Calculated properties

* Al/Co-terminated CoAl(110) with F at the transition state for inward diffusion, adsorbed F at 4.4 nm⁻² (3/cell), least-bound atom only, rest left on the surface, connecting its best site in the top 2.15 Å with its best site 2.15–4.3 Å into the slab: rev-vdW-DF2 (remark: the saddle leads to a state with a displaced host atom) signed vertical distance of F above the clean slab's top atoms -2.04 Å, nearest F–Co separation 1.86 Å, nearest F–Al separation 1.91 Å, minimum separation between this F and the remaining F adatoms 3.96 Å, atoms-in-molecules (AIM) charge of fluorine -0.97 e